First-principles data

compound	symmetry	case	functional	remark	result
Cd3Se2S	Cc	(010) surface plane, terminated by Cd2Se2 over Cd2SeS and, on the other side, terminated by Cd2SeS over Cd2SeS	r2SCAN+rVV10	-	average surface energy of the two slab faces 0.50 J/m2; mean direction-averaged surface stress (tensile positive) 0.3 N/m
VCr3Al2C2	P3m1	(10-11) surface, ending in V over C and, on the other side, ending in Al over Cr and C	r²SCAN	-	average surface energy of the two slab faces 2.20 J/m2; mean direction-averaged surface stress (tensile positive) 1.3 N/m
LaOs2Si2	I4/mmm	(101) surface, ending in half a plane of La over Os	r²SCAN	-	tensile surface stress τ averaged over in-plane directions 1.5 N/m
BaSrCuGe	R3m	-	r2SCAN+rVV10	-	ΔHf -0.40 eV atom⁻¹
beta-Si3N4	P6_3/m	pair made of Hf on the Si site and Al on the Si site (HfSi–AlSi)	PBE0	-	binding energy Eb for Al_Si (q = 0) + Hf_Si (q = 0) → (Al_Si-Hf_Si) (q = 0) (energy released on pairing) 0.08 eV; binding energy Eb for Al_Si (q = -1) + Hf_Si (q = 0) → (Al_Si-Hf_Si) (q = -1) (energy released on pairing) -0.03 eV
CdZnTe2	P-4m2	Zn-on-Cd antisite (ZnCd), at the allowed chemical potentials that minimize its formation energy	r2SCAN+rVV10 with HSE06 band edges	-	defect formation enthalpy with the Fermi energy at midgap 0.01 eV
rock-salt SrSe	-	electron self-trapping	r2SCAN+rVV10	no self-trapped carrier was found	self-trapping energy 0.00 eV
K4(H2P2O7)2·H2O	C2/c	Cl on the O site (ClO), at (0, 0.5, 0.25), Wyckoff 4e, for the growth condition that minimizes the defect's E_f	r2SCAN with HSE06 band edges	-	defect formation energy of the +1 charge state for EF at the valence band edge -2.28 eV; defect formation energy of the -1 charge state for EF at the valence band edge 6.01 eV